| formula | symmetry | case | theory | remark | energy of formation [eV] |
|---|---|---|---|---|---|
| Sr₂Au₆Ge₃ | P31m | neutral Sr vacancy defect, 33-atom simulation cell, with respect to the elemental phases | PET-OMAD-S (machine-learned potential) | - | 3.38 |
| Ca₂ZrPd₉ | P4/mmm | neutral Ca vacancy defect, 24-atom simulation cell, with respect to the elemental phases | r²SCAN+SOC | doubtful: it includes the strain energy of another functional's geometry | 3.87 |
| Y3O4Cl | Cmcm | neutral O vacancy (site 1 of 3), 32-atom cell, from the pure elements | mBEEF | doubtful: it includes the strain energy of another functional's geometry | 7.19 |
| GeSi₂ | Pmna | neutral Si vacancy defect (next to 4 Si), in the silicon-rich limit, using a cell of 24 atoms | TPSS | doubtful: it includes the strain energy of another functional's geometry | 2.87 |
| Ba₃MgLa₃Se₈ | R3̄m | neutral Se vacancy defect (6-fold site), 30-atom simulation cell, with respect to the elemental phases | r2SCAN | - | 5.26 |
| Sr2GeTe4 | Ama2 | neutral Te vacancy (site 1 of 3), 28-atom cell, from the pure elements | PBEsol | - | 1.07 |
| Y₂Ru₃CoSi₄ | P4̄m2 | neutral Y self-interstitial, 30-atom simulation cell, with respect to the elemental phases | WC | doubtful: it includes the strain energy of another functional's geometry | 5.22 |
| Zr3Se4Te2 | - | neutral Se vacancy (site 2 of 2) in a sheet, 27-atom cell, from the pure elements | r²SCAN+D3(BJ)-ATM+SOC | doubtful: it includes the strain energy of another functional's geometry | 3.37 |
| InAl₃As₃Sb | R3m | neutral As self-interstitial, 32-atom simulation cell, with respect to the elemental phases | PBEsol | - | 2.42 |
| K₂MgSnTe₄ | I4̄2m | neutral K vacancy defect, 32-atom simulation cell, with respect to the elemental phases | PBEsol | doubtful | 2.80 |
| BaTl₂Cr₂O₈ | R3̄m | neutral O vacancy defect (2-fold site), 26-atom simulation cell, with respect to the elemental phases | HSE06 | doubtful: it includes the strain energy of another functional's geometry | 2.87 |
| Hf2CuAs4 | P-4m2 | neutral As-on-Cu antisite, 28-atom cell, from the pure elements | optPBE-vdW | doubtful: it includes the strain energy of another functional's geometry | 2.60 |